DFT results

1. CaPtCuZn4 (Cmmm, orthorhombic): DFT-r2SCAN volume per atom 16.4 Å^3/atom
2. Mg3Cd2In6 (P-1, triclinic): r2SCAN+rVV10 degree of elongation of the equilibrium particle shape 1.04, flatness of the Wulff polyhedron 1.05, largest {hkl} Wulff area fraction 23 %, ⟨γ⟩_Wulff 0.61 J m⁻², formation energy E_f of 5 nm NPs 0.067 eV/atom, sphericity of the Wulff shape 0.92
3. ZrSiO4 (I41/amd), (100) surface: DFT-r2SCAN E_surf 1.08 J m⁻²
4. Pt7Cu (Fm-3m, cubic): DFT-r2SCAN B0 261 GPa
5. K5CuSb2 (R-3m): DFT-HSE06 calculated smallest direct gap 1.56 eV, calculated E_gap with SO coupling 1.24 eV
6. Ga2TeSe2 (I41md), neutral Ga vacancy, Ga-rich: r2SCAN+rVV10 formation energy 2.96 eV
7. InGaSnO5 (Pnma): DFT-r2SCAN ρ 6.11 g/cm^3, signed distance to the hull of all other phases (positive above) 92 meV atom⁻¹, cohesive energy per atom 4.68 eV/atom
8. Rh2Ge (112) (Pnma, orthorhombic): DFT-r2SCAN E_surf 1.82 J m⁻²